Computed values

1. TiSiC2 (space group P3m1), (11-20) surface, 8.1 Å film: WC E_vac − E_VBM 4.08 eV